HSE06 predicts that the (11-20) Ta3W2Mo surface in #156 (film thickness 4.6 Å) has a work function φ of 4.8 eV.

BLYP gives a neutral Zn vacancy defect (5-fold site) in Ca2Zn3Ga4Sn in #115 (30 atoms per supercell) an electronic density of states near the Fermi level (within about 0.4 eV) of 0.321 states/eV per atom.

LDA gives Ce3FeAlS7 in #173 an electronic density of states near the Fermi level (within about 0.4 eV) of 2.349 states/eV per atom, a spin polarisation near the Fermi level of 50.26 % and a maximum site-projected spin moment of 1.871 μ_B.

GAM gives Cr3Si-type Nb3Pt (remark: doubtful: it includes the strain energy of another functional's geometry) a formation energy from the elements of -0.3 eV/atom.

HSE06 gives Si-site As in SrRh2SiGe in #67 (1/6 substitution) a substitution energy of 0.2 eV.

rVV10 predicts that a neutral Te vacancy defect (site 1 of 5) in Sb6STe8 in #8 (30 atoms per supercell, pure elements as reference) has an energy of formation of 1.4 eV.

PBEsol predicts that CsKPdH4 in #119 has a lowest zone-center optical phonon frequency (negative if imaginary) of 43.65 cm-1.

r²SCAN gives Pu4As3P in #221 an electronic density of states near the Fermi level (within about 0.4 eV) of 1.258 states/eV per atom, a spin polarisation near the Fermi level of 97.74 % and a maximum site-projected spin moment of 4.795 μ_B.

PBEsol+DMFT predicts that Sn substituting for Si in MnP-type PdSi in Pnma (1 in 16) has a max. long-lived d moment (PM state) of 0.025 μ_B and a highest instantaneous on-site magnetic moment of the d electrons of 0.779 μ_B.

SG4 predicts that the (100) Y2Pd2Cu3 surface in #12 (film thickness 8.9 Å) has a calculated E_gap of 0.0 eV.

optB88-vdW gives Ni-site Mn in NiAu3 in #12 (1/8 substitution) (remark: doubtful: it includes the strain energy of another functional's geometry) a substitution energy of -0.6 eV.

r²SCAN gives the (10-10) surface of Ti6Bi2P in P-62m (6.3 Å film) an electronic density of states near the Fermi level (within about 0.2 eV) of 1.153 states/eV per atom.

HSE06 predicts that Ge6Si5C in #6 has an electronic density of states near the Fermi level (within about 0.4 eV) of 0.028 states/eV per atom.

MACE-MPA-0 (machine-learned potential) predicts that TaTeSe3 in #40 has a formation energy from the elements of -0.5 eV/atom.

LDA predicts that the (100) LaYBi surface in #129 (film thickness 11.5 Å) has an electronic density of states near the Fermi level (within about 0.2 eV) of 1.336 states/eV per atom.

r2SCAN+SOC gives La2Os4GaCu3C2 in #107 a calculated E_gap of 0.0 eV.

mBEEF gives a neutral Ni vacancy defect (10-fold site) in Ni3Si4 in #2 (35 atoms per supercell) an electronic density of states near the Fermi level (within about 0.4 eV) of 0.321 states/eV per atom.

PBEsol gives the (010) Fe5PtPdNi3 surface in #38 (film thickness 3.6 Å) a magnetization M of 1.8 μ_B/atom.

GW (G0W0 from HSE06) predicts that Ba4O3 in P-43m has a calculated E_gap of 0.6 eV.

r2SCAN+SOC predicts that the (010) PtAg3 surface in #12 (film thickness 4.2 Å) has a work function φ of 4.4 eV.

HSE06+D3 gives a two-dimensional crystal of gamma-H4NBr in #129 (1L) a calculated E_gap of 6.0 eV.

HSE06 gives the (010) AgCoF4 surface in #65 (film thickness 7.2 Å) (remark: not the ground state) a calculated E_gap of 2.8 eV.

r²SCAN gives Sc4In3AlN8 in #6 a cell length a of 5.524 Å, a cell parameter along the b axis of 3.195 Å and a cell parameter along the c axis of 10.56 Å.

LDA predicts that the (001) surface of Y4Ga2N in I4/mmm (7.4 Å film) (remark: doubtful: it includes the strain energy of another functional's geometry) has a surface energy of 0.8 J/m2.

SCAN gives a neutral As vacancy defect in InGa2N2As in #156 (24 atoms per supercell) an electronic density of states near the Fermi level (within about 0.4 eV) of 0.192 states/eV per atom.

LDA gives Mn-site Ag (next to 3 Br and 3 Cl) in Mn2Cl2BrI in #8 (1/8 substitution) (remark: doubtful: it includes the strain energy of another functional's geometry) a substitution energy of 0.7 eV.

PBEsol gives Mg2NiAg in #225 a bulk modulus B of 84 GPa.

PBEsol predicts that Hf3Nb2Mo3C4 in #156 has an electronic density of states near the Fermi level (within about 0.4 eV) of 0.701 states/eV per atom.

B1WC gives a neutral Kr interstitial defect in RbMgIrCl6 in #149 (27 atoms per supercell) a calculated largest eigenvalue gap in the neighborhood of the Fermi level of 3.611 eV and a calculated occupied-unoccupied gap of 3.611 eV.

HISS predicts that Ag substituting for Ir in TiIrAl5 in P4/mmm (1 in 4) has an electronic density of states near the Fermi level (within about 0.4 eV) of 0.321 states/eV per atom.

r2SCAN+D3(BJ) predicts that S-site P (site 1 of 2) in GaSH in #1 (1/8 substitution) has a cell length a of 3.622 Å, a cell parameter along the b axis of 3.622 Å, a cell parameter along the c axis of 9.947 Å, a doped-site bond distance d_avg, averaged over the 3 nearest neighbours of 2.292 Å and a relative change in volume per atom of 0.381 %.

optPBE-vdW gives Ta6OsRu in C2/m an atomic volume of 17 Å3/atom.